Simulation summary

Pt3NiCu8 in Pmmm | GGA-PBEsol | maximum distance from Cu to its first-shell neighbors 2.610 angstrom
Cu2Sc2S3Se in C2, -3% uniaxial strain along [100] | GGA-PBEsol | maximum distance from Cu to its first-shell neighbors 2.439 angstrom
CuPd5P2As2 in Fmm2, -1.2% equibiaxial strain in (010) | GGA-PBEsol | maximum distance from Cu to its first-shell neighbors 2.836 angstrom | out-of-plane strain normal to (010) 1.397 %
AgCu2Al3 in Fmm2, +1.6% equibiaxial strain in (001) | r²SCAN | maximum distance from Cu to its first-shell neighbors 2.738 angstrom | out-of-plane strain normal to (001) -1.667 %
AgCuSnSe3 in Cm, +0.75% uniaxial strain along [100] | GGA-PBEsol | maximum distance from Cu to its first-shell neighbors 2.424 angstrom | strain averaged over the two transverse directions -0.238 %
CoCu3 in Cmmm, uniaxial [100] strain of +3% | GGA-PBEsol | maximum distance from Cu to its first-shell neighbors 2.602 angstrom | strain averaged over the two transverse directions -0.957 %
CuSiO3 in Pmn21, under 0.5 GPa | PBE+D3(BJ) | maximum distance from Cu to its first-shell neighbors 1.859 angstrom | volume change -1.549 %
NbCoCu in Imma, -0.8% biaxial strain in the (001) plane | GGA-PBEsol | maximum distance from Cu to its first-shell neighbors 2.385 angstrom | out-of-plane strain normal to (001) 0.844 %
Ni2Ag3Cu2Ga in Pmmm, -2% equibiaxial strain in (001) | GGA-PBE | maximum distance from Cu to its first-shell neighbors 2.751 angstrom
TiNbCu4 in Amm2, +1% equibiaxial strain in (001) | r²SCAN | maximum distance from Cu to its first-shell neighbors 2.935 angstrom | out-of-plane strain normal to (001) -1.058 %
Sr2CuO3 in Immm, -1.6% equibiaxial strain in (001) | GGA-PBE | maximum distance from Cu to its first-shell neighbors 1.985 angstrom | out-of-plane strain normal to (001) 1.083 %
BaSrCu2O4 in Amm2, uniaxial [100] strain of -1.6% | GGA-PBE | maximum distance from Cu to its first-shell neighbors 2.003 angstrom | strain averaged over the two transverse directions 0.408 %
Ag2CuSn in Pmn21, +1.6% equibiaxial strain in (100) | GGA-PBEsol | maximum distance from Cu to its first-shell neighbors 2.991 angstrom | out-of-plane strain normal to (100) -1.837 %
Ir3CuAl12 in Pmm2, at 2.5 GPa | r²SCAN | maximum distance from Cu to its first-shell neighbors 2.852 angstrom | volume change -1.647 %
RuCo2Cu in Cm, -3% equibiaxial strain in (100) | GGA-PBE | maximum distance from Cu to its first-shell neighbors 2.661 angstrom
Ag3Cu2NiSn2 in Pmm2, -0.75% equibiaxial strain in (001) | r²SCAN (remark: doubtful) | maximum distance from Cu to its first-shell neighbors 3.079 angstrom
CoCuSi2 in Pmn21, -1.5% equibiaxial strain in (100) | GGA-PBE | maximum distance from Cu to its first-shell neighbors 2.708 angstrom
Hf4AuCu in C2/m, -2% biaxial strain in the (001) plane | GGA-PBE | maximum distance from Cu to its first-shell neighbors 3.279 angstrom | out-of-plane strain normal to (001) 1.950 %
Co3Cu3Sn2 in Pmm2, uniaxial [100] strain of +1.2% | GGA-PBEsol | maximum distance from Cu to its first-shell neighbors 2.847 angstrom | strain averaged over the two transverse directions -0.377 %
CuInAl in Amm2 | GGA-PBE | maximum distance from Cu to its first-shell neighbors 2.813 angstrom
AgCuAl in Imm2, uniaxial [001] strain of +3% | GGA-PBE | maximum distance from Cu to its first-shell neighbors 3.291 angstrom | strain averaged over the two transverse directions -1.215 %
CuGaCl4 in Cmmm, under 4 GPa | GGA-PBEsol | maximum distance from Cu to its first-shell neighbors 2.351 angstrom | volume change -8.476 %
AuCuSn2 in Pnnm, +1% uniaxial strain along [010] | r²SCAN | maximum distance from Cu to its first-shell neighbors 2.883 angstrom
Cu3AsS4 in Pmn21, -1.5% biaxial strain in the (001) plane | GGA-PBEsol | maximum distance from Cu to its first-shell neighbors 2.262 angstrom | out-of-plane strain normal to (001) 0.935 %
Cu6Sn5 in C2/c, +3% biaxial strain in the (001) plane | r²SCAN | maximum distance from Cu to its first-shell neighbors 2.916 angstrom | out-of-plane strain normal to (001) -2.347 %
Hf4CoCu in C2/m, uniaxial [010] strain of +0.75% | GGA-PBE | maximum distance from Cu to its first-shell neighbors 3.204 angstrom | strain averaged over the two transverse directions -0.243 %
Cu5AuSn2 in Amm2, +0.5% biaxial strain in the (010) plane | GGA-PBEsol | maximum distance from Cu to its first-shell neighbors 3.087 angstrom
Cu6SnGe in Pmm2 | GGA-PBE | maximum distance from Cu to its first-shell neighbors 2.925 angstrom
ε-Cu3Sn in Pmmn | LDA (remark: doubtful) | maximum distance from Cu to its first-shell neighbors 2.937 angstrom
CoAg2Cu in Ama2, uniaxial [010] strain of +2% | GGA-PBEsol | maximum distance from Cu to its first-shell neighbors 3.065 angstrom | strain averaged over the two transverse directions -0.693 %
CsCu2Br3 in Cmcm, at 2 GPa | GGA-PBEsol | maximum distance from Cu to its first-shell neighbors 2.758 angstrom | volume change -12.16 %
Cd2CuO3 in Immm, -0.5% biaxial strain in the (100) plane | GGA-PBEsol | maximum distance from Cu to its first-shell neighbors 1.933 angstrom | out-of-plane strain normal to (100) 0.446 %